PBEsol run on intermetallic Fe3Pd5 in Pm, no. 6 finished: volume = 13.6 Å^3/atom
PBEsol run on intermetallic Be2Ir4GaAl in R-3m, no. 166, -1.6% biaxial strain parallel to (0001) finished: volume = 12.0 Å^3/atom
PBE run on intermetallic Mn3Co3Pt2 in P-4m2, no. 115, -0.5% [001] uniaxial strain finished: volume = 13.0 Å^3/atom
r2SCAN run on intermetallic Ba3Al2Pb2 in Immm, no. 71 finished: volume = 36.9 Å^3/atom